* α-cristobalite SiO2(101) with 4.9 single silanols per nm², band of the O-H stretch of hydrogen-bonded OH bonded to Si (the highest in wavenumber of 3 such; one mode per cell) at the reacting site after the step O-SiMe3* + Sn(NMe2)4 → O-Sn(NMe2)3* + SiMe3(NMe2) (earlier: SiMe3(NMe2) binds at O-H and loses NMe2 as HNMe2), 1.6 nm² cell: r2SCAN+rVV10 (remark: the product may have lower forms) mean length of the stretching bonds 0.973 Å, Cartesian force constant between the bond's two atoms (along the bond) 44.9 eV/Å², hydrogen-bond length from H to O 2.11 Å
* clean GaAs(110) surface after addition of 3.0 Cl/nm², recoil ejection of As from the surface, kick along the outward normal to the As atom, which has 2 As-Ga and 1 As-As bonds to the surface and lies 0.50 Å below the highest atom, 1.35 nm² cell at 0 K: r2SCAN molecular dynamics (remark: not checked against measurements; from the kinematics of one elastic head-on hit from behind, so not a sputtering threshold) minimum He ion energy to give the threshold recoil 32.0 eV, minimum Ne ion energy to give the threshold recoil 9.23 eV, minimum Ar ion energy to give the threshold recoil 6.80 eV, minimum Kr ion energy to give the threshold recoil 6.19 eV, minimum Xe ion energy to give the threshold recoil 6.67 eV, minimum electron energy to give the threshold recoil 179 keV
* Si_S defect in a free-standing GaS monolayer: hybrid DFT (HSE06) (remark: the defect holds the carrier little better than the perfect sheet does; such values missed their lab check) transition level above valence band (+2/+1) -0.28 eV, transition level below conduction band (+2/+1) 3.52 eV, transition level relative to the vacuum level (+2/+1) -7.05 eV
* Si(OH)3-Si(SiH3)2GeH3 as a SiGe cluster model, Si-Si bond oxidized by HO2⁻(aq), 3 further explicit waters, etchant at 1 mol/L, multistep oxidation: PBE0-D3(BJ)/SMD//B3LYP-D4 (remark: this method missed its lab check) Gibbs energy of the reactant complex relative to the separated reactants (25 °C) -21.7 kJ/mol, Gibbs energy of the first transition state relative to the separated reactants (Si-O forms, 25 °C) 23.7 kJ/mol, Gibbs energy of the intermediate relative to the separated reactants (adduct, 25 °C) -1.7 kJ/mol, Gibbs energy of the second transition state relative to the separated reactants (Si-O forms, Si-Si breaks, O-O breaks and 2 H transfers, 25 °C) 18.3 kJ/mol, Gibbs energy of the product complex relative to the separated reactants (25 °C) -506.8 kJ/mol
* HfO2 over a SiO2 interfacial layer on Si(110), Si dangling bond (backed by three Si, a centre of the Pb family) with added H near the interface, 0.6 Å into the Si from interface 4, the lower (110) face of Si against SiO2: HISS (remark: one site in one model; a lower structure may be missing; the same calculation in HSE06 missed its lab check) binding energy (positive if bound) relative to a free H atom (charge 0 before and after) 3.48 eV, binding energy (positive if bound) relative to a free H atom (Fermi level at the VBM of Si) 3.41 eV, binding energy (positive if bound) relative to a free H atom (Fermi level at mid-gap of Si) 3.48 eV, binding energy (positive if bound) relative to a free H atom (Fermi level at the CBM of Si) 3.31 eV
* the gas-phase ligand exchange Rh(MeCp)(chd) + Al(CH3)3 → Rh(CH3)(chd) + Al(MeCp)(CH3)2, chd: 1,3-cyclohexadiene: transition-state theory with Eckart tunneling on r2SCAN-D4//ωB97X-D3(BJ) (remark: not checked against measurements; in ωB97M-V at 300 °C it's limited by the products' separation, so only an upper bound) log10 of the rate constant in cm³ molecule⁻¹ s⁻¹ (100 °C, high-pressure limit) -34.0, log10 of the rate constant in cm³ molecule⁻¹ s⁻¹ (200 °C, high-pressure limit) -28.5, log10 of the rate constant in cm³ molecule⁻¹ s⁻¹ (300 °C, high-pressure limit) -24.9, log10 of the rate constant in cm³ molecule⁻¹ s⁻¹ (400 °C, high-pressure limit) -22.4
* amorphous ternary oxide containing indium and gallium in a mole ratio of 1 to 5, O atom (of a hydroxyl; neighbours Ga at 1.90 Å (which has 4 O), Ga at 2.06 Å (5 O); H at 0.977 Å; 0.98 Å from the defect) at interstitial H (charge +1; as a hydroxyl; nearest metals Ga at 2.4 Å, Ga at 2.6 Å, Ga at 2.9 Å, Ga at 2.9 Å and In at 3.1 Å): DFT (r2SCAN) (remark: such values missed their lab check; a learned potential made the glass; includes a lasting rearrangement of the glass) quadrupole coupling C_Q of ¹⁷O 6.40 MHz, field-gradient asymmetry η 0.57
* GeCl4 + HN(CH3)2 → GeCl3N(CH3)2 + HCl (gas-phase protonolysis): transition-state theory with Eckart tunneling on PBE0-D3(BJ)//ωB97X-D3(BJ) (remark: the same calculation in ωB97M-V missed its lab check on rates) log10 of the rate constant in cm³ molecule⁻¹ s⁻¹ (100 °C, high-pressure limit) -17.7, log10 of the rate constant in cm³ molecule⁻¹ s⁻¹ (200 °C, high-pressure limit) -17.1, log10 of the rate constant in cm³ molecule⁻¹ s⁻¹ (300 °C, high-pressure limit) -16.7, log10 of the rate constant in cm³ molecule⁻¹ s⁻¹ (400 °C, high-pressure limit) -16.3
* elementary step N2H4* → NH2NH* + H* on N(CH3)2-covered Mo(110) with 4.5 preadsorbed N(CH3)2 per nm², 1.12 nm² cell: rev-vdW-DF2 (remark: not checked against measurements; the layer rearranges into a higher form than its reference, and a lower one may exist) reaction energy (each species adsorbed separately) -1.31 eV
* the reaction cyclo[CH2CH2CH2CH2CH2]* → cyclo[CH2CH2CH2CH2CH]* + H* on Mo/Si-terminated tetragonal MoSi2(110): r2SCAN+rVV10//rev-vdW-DF2 (remark: the same calculation in rev-vdW-DF2 missed its lab check) activation barrier from the adsorbed reactant 1.06 eV, energy of the transition state relative to the gas-phase reactant 0.40 eV
* PH3 on fluorinated α-Al2O3(1-102) with 8.2 nm⁻² terminal F and 8.2 nm⁻² bridging F, coverage 0.82 per nm², intact: r2SCAN+rVV10 (remark: the surface is metastable, as it has a lower form; a bond of the surface opens) shortest bond from adsorbate P to surface Al 2.46 Å, largest change in P-H bond length on adsorption -0.021 Å
* RuAl (Pm-3m), interstitial H, CsCl type structure, 108-site supercell: DFT (r2SCAN) Bader charge of H -0.52 e, shortest H-Ru distance 1.67 Å, coordination number of H 4, relaxation volume 3.1 Å³, lowest principal value of the elastic dipole tensor 3.9 eV, middle principal value of the elastic dipole tensor 4.2 eV